First-principles data

r2SCAN with spin–orbit coupling predicts that AuGeP (C2) (remark: The undoped crystal's own electrons and holes change the coefficient by 10 μV/K or more up to 10¹⁸ per cm³ at 600 K and up to 10¹⁹ at 900 K, and the second set's often at heavier doping and lower temperature too. Those values hang on the gap, and on giving electrons and holes the same relaxation time. r2SCAN usually makes a gap too narrow. HSE06 gives these bands a gap of 0.57 eV) has a σ/τ (no doping, third principal direction, T = 300 K) of 0.00049 ×10¹⁸ per Ω m s, a σ/τ (no doping, third principal direction, T = 600 K) of 0.079 ×10¹⁸ per Ω m s and a σ/τ (no doping, third principal direction, T = 900 K) of 0.71 ×10¹⁸ per Ω m s.